Calculated properties

Crystal, Space group, System, Theory, Result
rhombohedral HfSn3S6Se2, No. 166, -, LC-ωPBE+SOC, calculated band gap 5.70 eV
AgBS2, I-42d, -1% biaxial strain in the (001) plane, M06-HF, calculated smallest direct gap 7.883 eV
tetragonal AlB4N5, No. 119, at 7.5 GPa, r2SCAN, change in volume -2.107 %
monoclinic KRbLaYTe4, No. 10, -, r2SCAN, formation energy -1.71 eV per atom
monoclinic Nb2VAl3, No. 12, -, r2SCAN, mean distance from V to its 12 nearest neighbours 2.805 Å; mean distance from Nb to its 12 nearest neighbours 2.833 Å
monoclinic Cs2Al2P2S, No. 12, -, PBEsol+D3(BJ), volume 25.8 Å³ per atom
rhombohedral MgIn2SnO6, No. 146, +0.5% uniaxial strain along [1-100], r2SCAN, mean transverse strain -0.161 %
orthorhombic ScIn2AlN4, No. 38, at 8 GPa, r2SCAN, lattice constant a 3.348 Å; lattice constant b 6.802 Å; lattice constant c 9.330 Å; density 5.589 g/cm³; mean distance to the nearest neighbour 1.978 Å; shortest distance from Sc to its first shell of neighbours 2.023 Å
Ba3CaBe2N4, Amm2, -, LAK, volume 19.7 Å³ per atom
trigonal SrSc2ZrO6, No. 164, -, PBEsol, shear modulus (Hill average) 51.30 GPa; Young's modulus (Hill average) 138.2 GPa; elastic constant C11 209.2 GPa; elastic constant C12 110.4 GPa; elastic constant C13 116.4 GPa
elpasolite Cs2LiYCl6, No. 225, -, PBEsol, lowest optical phonon at the zone centre (negative if imaginary) 42.45 cm⁻¹
In4S4TeSe, Imm2, +1.5% shear strain between [010] and [001], CHGNet 0.3.0 (machine-learned potential), energy relative to the unstrained cell 0.059 meV/atom; shear stress 0.047 GPa
Mg4Se3O, P-43m, -, MACE-MPA-0 (machine-learned potential), volume 22.3 Å³ per atom
cubic PtGe2, No. 225, -, BEEF-vdW, bulk modulus 101 GPa
WTiSi4, P4/nmm, -, r2SCAN, formation energy -0.34 eV per atom
SiAs, I4mm, -, HISS, density of states within about 0.2 eV of the Fermi level 0.165 states/eV per atom; mean Fermi velocity 18.23 10⁵ m/s